Simulation summary

At the r2SCAN meta-GGA level, Si incorporated on the Hf sublattice paired with interstitial H in monoclinic hafnium dioxide (charge +1, C1 symmetry, local vibrational mode: the 3rd highest of 6, mainly a stretch of O-Si) (remark: its lab check passed, but had no case like this) shows an isotopic shift Δν in the harmonic approximation (³⁰Si relative to ²⁸Si at the Si atom of the defect) of -10.8 cm⁻¹ and a ¹⁶O → ¹⁸O isotope shift of the harmonic frequency for an O atom 1.62 Å from the defect Si atom of -21.4 cm⁻¹. At the r2SCAN meta-GGA level, N on C's site next to interstitial O in 4H-SiC in P63mc (4H polytype, charge +1, Cs symmetry, local vibrational mode: the highest of 2, an asymmetric C-O-Si stretch) shows a harmonic wavenumber shift Δν on substituting ¹⁸O for ¹⁶O at the defect's oxygen site of -47.7 cm⁻¹ and a Δν$_{harm}$ (¹²C→¹³C, one C at 1.42 Å from defect O) of -10.6 cm⁻¹. According to r2SCAN meta-GGA, interstitial H paired with interstitial O in elemental silicon (charge +1, Cs symmetry, local vibrational mode: the 3rd highest of 4, shared by the defect's O and H) has a harmonic wavenumber shift Δν on substituting ¹⁸O for ¹⁶O at the defect's oxygen site of -38.3 cm⁻¹ and a change in harmonic wavenumber when one silicon-28 atom 1.58 Å from the defect's hydrogen is replaced by silicon-30 of -5.3 cm⁻¹. According to r2SCAN meta-GGA, B incorporated on the Si sublattice paired with C incorporated on the O sublattice in α-quartz silicon dioxide in P3$_{2}$21 (charge 0, C1 symmetry, local vibrational mode: the highest of 3, mainly a stretch of O-B) (remark: its lab check passed, but had no case like this) has an isotopic shift Δν in the harmonic approximation (¹⁰B relative to ¹¹B at the B atom of the defect) of 36.0 cm⁻¹, a harmonic vibrational frequency shift on substituting ¹³C for the defect's ¹²C of -1.3 cm⁻¹ and a ¹⁶O → ¹⁸O isotope shift of the harmonic frequency for an O atom 1.35 Å from the defect B atom of -22.7 cm⁻¹.